DFT results

rhombohedral barium bismuth oxide, Bi-site Zn (Zn_Bi) (site 2 of 2), 1 out of 6 by r2SCAN+rVV10 -> energy of substitution -0.2 eV